Computed values

| compound | symmetry | case | functional | remark | CBM effective mass [mₑ] |
|---|---|---|---|---|---|
| C16H6F4N2O2 | P21/c | - | HSE06+D3(BJ) | - | 4.67 |
| C5H5BO4 | P21/c | - | HSE06+D3(BJ) | doubtful | 6.27 |
| CBrN | R3m | - | r2SCAN+D3(BJ) | doubtful | 1.18 |
| KLi2LaBi2 | P-3m1 | - | r²SCAN | - | 0.74 |
| K₅HF₄ | R-3m | - | r²SCAN | - | 0.55 |
| HfO₃ | Cmcm | - | TPSS | - | 0.98 |
| HP3-SiS₂ | - | - | LDA | - | 0.53 |
| W3MoSe6Te2 | Pmm2 | +4.5% shear strain between [010] and [001] | rev-vdW-DF2 | - | 0.69 |
| SnAl₄Sb₂Se | I-42m | - | HSE06 | - | 0.19 |
| SnIn₂Si₃O₁₁ | P1 | - | mBJ | - | 0.64 |
| K₂Se₅ | C2/m | - | WC | doubtful: the gap is so narrow that the bands may be inverted | 0.19 |
| SAsF₃ | Pnma | - | r2SCAN+D3(BJ) | - | 2.05 |
| SrBF₅ | Pmn2₁ | - | PBEsol | - | 0.60 |
| La₂Ba₂S₅ | Ima2 | - | PBEsol | - | 0.67 |
| SrLu2HfO6 | R-3 | on the lattice of SrLa2HfO6 | r²SCAN | - | 0.45 |
| alpha-Mg₂C₃ | - | at 6 GPa | r²SCAN | - | 0.46 |
| Ga2Te2ClBr | P-1 | P-1 order with 50% unlike pairs | rVV10 | - | 0.33 |
| ferrocene (C₁₀H₁₀Fe) | P2₁/c | at 2 GPa | r2SCAN+D3(BJ) | - | 4.39 |
| CsAsS₃ | Immm | - | r²SCAN | - | 1.38 |
| NaGeP | R3m | - | r²SCAN | - | 0.29 |
| KBaP | F-43m | +2.4% biaxial strain in the (110) plane | AK13 | - | 1.41 |
| N | P63/mmc | - | r2SCAN+rVV10 | - | 1.74 |
| AlB₂P₂Sb | P3m1 | - | WC | - | 0.36 |
| SrRaSTe | Cm | - | r²SCAN | - | 0.42 |